{"formula": "rutile TiO2", "sg": "P42/mnm", "case": "(110) surface, 9.7 Å film", "xc": "DFT (PBEsol)", "electron affinity [eV]": 6.00, "lab value": "TiO2 (rutile, P42/mnm): electron affinity 4 eV"}
{"formula": "H4FeMnO4", "sg": "P2/m", "case": "sheet, 1 layer", "xc": "PW91", "remark": "not the ground state", "electron affinity [eV]": 0.85}
{"formula": "GaAl2As3", "sg": "Imm2", "case": "(100) surface, 4.1 Å film", "xc": "PBE+D3(BJ)", "electron affinity [eV]": 3.67}
{"formula": "SnPb4Se4Te", "sg": "R3m", "case": "(11-20) slab, 8.7 Å thick film", "xc": "WC", "electron affinity [eV]": 3.74}
{"formula": "silver metagermanate", "sg": "Pmmn", "case": "(100) slab, 7.6 Å thick film", "xc": "DFT (r2SCAN)", "electron affinity [eV]": 5.35}
{"formula": "In2Ga2P3Bi", "sg": "Cm", "case": "(010) surface, 8.2 Å film", "xc": "DFT (LDA)", "electron affinity [eV]": 4.02}
{"formula": "gallium aluminum selenide (GaAlSe3)", "sg": "Cm", "case": "(010) slab, 3.8 Å thick film", "xc": "HSE06@PBE", "electron affinity [eV]": 3.94}
{"formula": "Si2N2O", "sg": "Cmc21", "case": "(010) surface, 5.5 Å film", "xc": "DFT (PBEsol)", "electron affinity [eV]": 3.21}
{"formula": "Pb3SnS2Se2", "case": "isolated sheet", "xc": "SCAN", "remark": "doubtful", "electron affinity [eV]": 2.98}
{"formula": "ZnO", "sg": "F-43m", "case": "(110) surface, 9.8 Å film", "xc": "DFT (PBE)", "electron affinity [eV]": 4.85, "lab value": "ZnO (P63mc): electron affinity 4.4 eV (approximate value)"}
{"formula": "molybdenum(IV) selenide", "case": "isolated sheet", "xc": "HSE06@PBE", "electron affinity [eV]": 3.32}
{"formula": "Al2InN2P", "sg": "P3m1", "case": "(11-20) slab, 6.9 Å thick film", "xc": "DFT (r2SCAN)", "electron affinity [eV]": 4.31}
{"formula": "tetragonal platinum monosulfide", "case": "(101) slab, 15.1 Å thick film", "xc": "hybrid DFT (HSE06)", "electron affinity [eV]": 4.75}
{"formula": "GaAlO3", "sg": "R-3", "case": "(11-20) surface, 4.9 Å film", "xc": "PBE+D3(BJ)", "electron affinity [eV]": 4.91}
{"formula": "Sb2Te3", "sg": "R-3m", "case": "sheet, 3 layers", "xc": "PBE+D3(BJ)", "electron affinity [eV]": 4.28}
{"formula": "CaZn2AsSb", "sg": "P3m1", "case": "(11-20) surface, 6.4 Å film", "xc": "DFT (r2SCAN)", "electron affinity [eV]": 3.43}